Compound & System & Method & Remark & C 1s core-level binding-energy shift relative to C bonded to 3 H and N in gaseous Zr(NMe2)4, averaged over 8 such atoms [eV] & Initial-state part of the C 1s shift (relative to C bonded to 3 H and N in gaseous Zr(NMe2)4, a mean over 8 such atoms) [eV] & Final-state (screening) component of the C 1s core-level shift relative to C bonded to 3 H and one N neighbour in gaseous tetrakis(dimethylamido)zirconium, averaged over 8 such atoms [eV] \\
\hline
(101) surface of α-cristobalite SiO$_{2}$ with a single-silanol density of 4.9 nm⁻² & C atom (in C4H13N2OZr; bonded to 3 H and N; C-N 1.45 Å) of the adsorbed product of the step O-Zr(NMe2)3* + H2O → O-Zr(NMe2)2(OH)* + HNMe2 (earlier: Zr(NMe2)4 binds at O-H and loses NMe2 as HNMe2), coverage 0.61 × 10¹⁴ cm⁻² & r2SCAN ΔSCF on r2SCAN+rVV10 geometries & not checked against measurements; the product may have lower forms & 0.75 & 1.23 & -0.48 \\